Ni4Rh5(001) surface (space group No. 139), 3.6 Å thick by DFT-r2SCAN (remark: doubtful) -> density of states N(E) averaged over approximately E_F ± 0.2 eV 1.278 states/eV per atom
Nb4NiRu5(110) surface (space group No. 12), 8.0 Å thick by DFT-PBEsol -> density of states N(E) averaged over approximately E_F ± 0.2 eV 0.984 states/eV per atom